Computed values

| Formula | Space group | experiment | Functional | Computed direct band gap [eV] |
|---|---|---|---|---|
| defect chalcopyrite HgGa2Se4 | I-4 | smallest direct gap = 1.95 eV (thiogallate, 300 K, optical) | HSE06@PBE | 1.799 |